Simulation summary

compound  case  theory  remark  result
gaseous Ir(C5Me5)  name: (pentamethylcyclopentadienyl)iridium  G0W0@ωB97X-D3(BJ)//ωB97X-D3(BJ)  not checked against measurements; a ground state's spin is unsure  BE of occupied level 25 (levels counted from the highest, degeneracies grouped) 24.4 eV; BE of occupied level 26 (levels counted from the highest, degeneracies grouped) 27.1 eV
gaseous Cu(thd)  name: (2,2,6,6-tetramethyl-3,5-heptanedionato)copper  G0W0@ωB97X-D3(BJ)//ωB97X-D3(BJ)  not checked against measurements  BE of occupied level 25 (levels counted from the highest, degeneracies grouped) 20.6 eV; BE of occupied level 26 (levels counted from the highest, degeneracies grouped) 22.2 eV; BE of occupied level 27 (levels counted from the highest, degeneracies grouped) 23.3 eV; BE of occupied level 28 (levels counted from the highest, degeneracies grouped) 25.6 eV; BE of occupied level 29 (levels counted from the highest, degeneracies grouped) 31.1 eV